[GGA-PBEsol] BaIrPdO₆ (112̄0) surface (P312, #149), thickness t = 7.8 Å: magnetic moment per atom = 0.03 μB per atom